Within a symmetry test for piezoelectricity, LiCa2FeN2 (P42/mnm) is found to have a largest squared coupling factor of the longitudinal thickness mode of 0.0 %, a maximum longitudinal piezoelectric strain coefficient of 0.0 pC/N, an absolute value of the piezoelectric charge constant d$_{33}$ along the c axis of 0.0 pC/N, a maximum longitudinal piezoelectric constant e$_{33}$ of 0.00 C/m², a largest thin-film transverse piezoelectric coefficient e31,f of 0.00 C/m² and a highest longitudinal piezoelectric g constant of 0.0 mV m/N.
CuPt-ordered GaAs$_{0.5}$P$_{0.5}$ (temperature: 300) was studied in PBEsol, where its lattice thermal conductivity κ$_{l}$ parallel to c at room temperature from Boltzmann transport calculations with the PBEsol functional equals 33.80 W/(m·K). In experiments on GaAs0.5P0.5 (alloy, F-43m), the thermal conductivity is 0.14 W/(cm K) (polycrystal, 273 K, Te-, Se- or Si-doped, n = 2-4e18 cm-3).